According to PBE+D3(BJ), the point defect Hg_Ga in IGZO [R3m, No. 160] (1 in 4) (remark: doubtful) has a net spin magnetic moment per cell of 0.005 μB and a largest local spin magnetic moment μ_spin of 0.001 μB.